PET-OMat-S (machine-learned potential) run on tetragonal Sn2Co2Ca(100) slab (I4/mmm), 8.3 Å slab finished: surface energy = 0.82 J/m²
GGA-PBEsol run on monoclinic PdCoAs6(110) slab (C2/m), 8.9 Å slab finished: average nearest-neighbour interatomic distance = 2.325 Å, slab thickness d between the centres of the outermost atoms = 7.909 Å, smallest interatomic separation = 2.183 Å
GGA-PBEsol run on tetragonal Au5Ba2As3 (P-4m2) finished: DOS within ~0.4 eV of E_F = 0.305 states/eV per atom
r2SCAN+SOC run on Ba2TiSe4 (I4/mmm), (100) surface, 4.9 Å film finished: conduction band minimum below the vacuum level = 3.46 eV
SCAN+rVV10 run on tetragonal CuNiCo(100) slab (P4/nmm), 4.9 Å slab (remark: doubtful: it includes the strain energy of another functional's geometry) finished: surface energy = 2.56 J/m²
GGA-PBEsol run on chalcopyrite CuAlS2 (I-42d), Hf substituting for Al, 1 in 10 finished: net μ_spin per cell = 1 Bohr magnetons, largest local magnetic moment (spin contribution) = 0.380 Bohr magnetons
GGA-PBEsol run on tetragonal Fe2Sc3Mg(110) slab (P4/mmm), 8.8 Å slab finished: work function = 3.65 eV
LDA run on Co3AgCu3 (Cm) finished: DOS within ~0.4 eV of E_F = 0.761 states/eV per atom, spin polarization near E_F = -47.71 %, largest local magnetic moment (spin contribution) = 1.605 Bohr magnetons
PBEsol+DMFT run on rhombohedral Pb2NiPtO6 (R3), neutral vacancy on the oxygen sublattice (VO) (site 2 of 2), simulation box of 40 atoms (remark: not the ground state) finished: maximum PM-phase persistent d-shell moment = 1.828 Bohr magnetons, max. d-shell μ_inst = 1.885 Bohr magnetons
revPBE0 run on rhombohedral SnTiPb2O6 (R3), neutral vacancy on the lead sublattice (VPb) (site 2 of 2), simulation box of 30 atoms finished: calculated widest gap in the density of states around E_F = 3.711 eV, calculated energy gap between occupied and unoccupied states = 3.711 eV
GGA-PBEsol run on orthorhombic IrNbB3(001) slab (Cmcm), 6.3 Å slab finished: DOS within ~0.2 eV of E_F = 0.441 states/eV per atom
MS-PBEl run on tetragonal RuCrTa6 (I4/mmm) (remark: doubtful: it includes the strain energy of another functional's geometry) finished: ΔH_f = -0.14 eV per atom
HSE12s run on HfZrTiS6 (Cm), sheet, 1 layer finished: calculated energy gap = 1.56 eV
HSE06@PBE run on trigonal LuLaO3(11-20) slab (P3m1), 5.6 Å slab finished: conduction band minimum below the vacuum level = 1.29 eV
EAM (force field) run on tetragonal ordered W0.5Mo0.5Pt2 (P4/mmm) finished: second-order elastic constant C44 = 62.19 GPa, polycrystalline Poisson's ratio ν (Hill average) = 0.409, v_L (polycrystal) = 3.634 km s⁻¹, polycrystalline transverse sound velocity = 1.426 km s⁻¹, elastic-constant Debye temperature T_D = 192.7 K
GGA-PBEsol run on triclinic W3Mo3SrS8 (P1) finished: DOS within ~0.4 eV of E_F = 0.512 states/eV per atom, ΔE_mix vs. R-3 SrMo6S8 and R-3 SrW6S8 = -5.946 meV atom⁻¹
GGA-PBEsol run on orthorhombic NiSrAs2(100) slab (Cmcm), 8.7 Å slab finished: DOS within ~0.2 eV of E_F = 0.494 states/eV per atom
r2SCAN+SOC run on orthorhombic Ga2AuBa(001) slab (Cmcm), 3.6 Å slab finished: work function = 3.63 eV
r²SCAN run on hexagonal Ni3Sc3Mg2 (P63/mcm), neutral vacancy on the magnesium sublattice (VMg), simulation box of 32 atoms finished: DOS within ~0.4 eV of E_F = 0.746 states/eV per atom
HSE run on tetragonal Au4AgMgCa (I-4m2) finished: mean atomic volume = 19.7 Å3/atom
r²SCAN run on orthorhombic TaMg2N3(100) slab (Cmc21), 10.1 Å slab finished: surface energy = 1.33 J/m²
PBEsol+DMFT run on monoclinic V4O9Br (Cm), middle pair (remark: doubtful: the result may have an error that comes from the set-up or the analysis) finished: maximum PM-phase persistent d-shell moment = 1.697 Bohr magnetons, max. d-shell μ_inst = 2.159 Bohr magnetons
MACE-MPA-0 (machine-learned potential) run on cubic Ni4IrNb (F-43m), neutral vacancy on the iridium sublattice (VIr), vs. pure elements, 24 atoms/cell finished: energy of formation = 2.54 eV
r2SCAN+D3(BJ) run on trigonal VMoS3Se (P3m1), neutral vacancy on the molybdenum sublattice (v_{Mo}) (next to 3 S and 3 Se), vs. pure elements, 36 atoms/cell finished: energy of formation = 6.12 eV
LAK run on rhombohedral GaCuSi2O6 (R3), neutral gallium antisite on the silicon site (GaSi) (site 2 of 2), simulation box of 40 atoms (remark: doubtful) finished: net μ_spin per cell = 0.289 Bohr magnetons, largest local magnetic moment (spin contribution) = 0.154 Bohr magnetons
PET-OMat-S+D3(BJ) (machine-learned potential) run on Ba2CaGa2P4 (C2/m) finished: mean atomic volume = 24.4 Å3/atom
GGA-PBEsol run on trigonal In2ScN3 (P3m1) finished: second-order elastic constant C33 = 232.1 GPa, second-order elastic constant C44 = 38.68 GPa, polycrystalline Poisson's ratio ν (Hill average) = 0.345, v_L (polycrystal) = 5.909 km s⁻¹, polycrystalline transverse sound velocity = 2.871 km s⁻¹, elastic-constant Debye temperature T_D = 389.8 K
GGA-PBEsol run on tetragonal Pb2AlHf5 (I4/mcm) finished: second-order elastic constant C33 = 198.6 GPa, second-order elastic constant C44 = 44.77 GPa, polycrystalline Poisson's ratio ν (Hill average) = 0.293, v_L (polycrystal) = 3.840 km s⁻¹, polycrystalline transverse sound velocity = 2.077 km s⁻¹, elastic-constant Debye temperature T_D = 250.0 K
r²SCAN run on tetragonal MnIrO4 (I41md) finished: largest local magnetic moment (spin contribution) = 2.559 Bohr magnetons
GGA-PBEsol run on tetragonal Ga2Ir2FeTi2Mg (P-4m2), neutral titanium antisite on the gallium site (TiGa), simulation box of 32 atoms finished: DOS within ~0.4 eV of E_F = 0.443 states/eV per atom, spin polarization near E_F = 30.96 %, net μ_spin per cell = 2.039 Bohr magnetons, largest local magnetic moment (spin contribution) = 0.747 Bohr magnetons
WC run on orthorhombic PtSiS(100) slab (Pca21), 8.6 Å slab finished: ionization energy = 4.96 eV
AM05 run on trigonal MoN (P31c) finished: DOS within ~0.4 eV of E_F = 0.392 states/eV per atom